Computed values

Formula, Space group, Case, Theory, Result
monoclinic In₂Ge₂O₇, -, "(110) slab, 10.6 Å slab", GGA-PBE, electron affinity 5.86 eV
Hf₂ZrTaSi₈, C222, -, WC, density of states within about 0.4 eV of the Fermi level 0.251 states/eV per atom
AlBN₂, P3m1, "(112̄0) slab, 7.1 Å slab", GGA-PBEsol, electron affinity 2.54 eV
Li₂GaAlO₄, C2/m, "(010) slab, 7.1 Å slab", GGA-PBE, electron affinity 3.11 eV